Calculated properties

Bi$_{2}$Rh (space group C2/m)
functional: HSE
highest zone-center phonon frequency of the computed cell: 135.3 cm-1

Ge$_{3}$Si (space group P$\bar{3}$m1)
functional: r²SCAN
lowest Γ-point phonon frequency excluding acoustic modes (imaginary reported as negative): 58.26 cm-1
isotropic average of the lattice thermal conductivity tensor at 300 K: 45.88 W/m-K
lattice contribution to the thermal conductivity normal to the c axis at 300 K: 52.33 W/m-K
average κ$_{L}$ at 300 K (isotopically pure): 51.80 W/m-K

CdZn3TeSe3 (space group Pm)
functional: BEEF-vdW
volume per atom: 27.1 Å³ per atom

CZn$_{3}$ (space group R$\bar{3}$m)
functional: HSE
remark: doubtful: it includes the strain energy of another functional's geometry
E$_{form}$: 0.84 eV per atom

BrCl$_{3}$CsOTa (space group P1)
functional: SevenNet-l3i5+D3(BJ) (machine-learned potential)
lowest Γ-point phonon frequency excluding acoustic modes (imaginary reported as negative): 30.00 cm-1

In$_{2}$O$_{6}$Zn$_{3}$ (space group R3m)
functional: r²SCAN
E$_{form}$: -1.65 eV per atom

Al$_{2}$BInN$_{4}$ (space group P$\bar{4}$2m), +2% (001) biaxial strain
functional: r²SCAN
(001) out-of-plane strain: -2.034 %

Ge$_{2}$MnSe$_{4}$ (space group R$\bar{3}$m), at a pressure of 3 GPa
functional: r²SCAN
magnetic moment per atom: 0.52 μB/atom

HgPbO3 (space group R3c)
functional: r²SCAN
highest zone-center phonon frequency of the computed cell: 578.9 cm-1

AgGaHf (space group Amm2)
functional: r²SCAN+SOC
DOS within ~0.4 eV of E$_{F}$: 0.490 states/eV per atom

FeNi$_{2}$Te$_{4}$ (space group C2/m), at a pressure of 2.5 GPa
functional: r²SCAN
lowest Γ-point phonon frequency excluding acoustic modes (imaginary reported as negative): 60.17 cm-1

rock-salt AsIn (space group Fm$\bar{3}$m), under uniaxial strain of -3% in the [110] direction
functional: GFN1-xTB (tight binding)
lowest Γ-point phonon frequency excluding acoustic modes (imaginary reported as negative): 200.4 cm-1

PdPt$_{3}$Zn$_{4}$ (space group P4/mmm)
functional: r²SCAN+D3(BJ)-ATM+SOC
volume per atom: 14.0 Å³ per atom

MgCu2Ga (space group P4/mmm)
functional: AM05
computed E$_{g}$: 0.00 eV

Ag$_{2}$CuSn (space group Imm2)
functional: GGA-PBEsol
E$_{form}$: 0.04 eV per atom

AuInZr (space group P6$_{3}$mc)
functional: SevenNet-l3i5 (machine-learned potential)
shear modulus (VRH average): 22.87 GPa
Hill-averaged Young's modulus: 62.61 GPa
elastic modulus C$_{11}$: 150.4 GPa
elastic modulus C$_{12}$: 104.5 GPa
elastic modulus C$_{13}$: 70.81 GPa
elastic modulus C$_{33}$: 64.37 GPa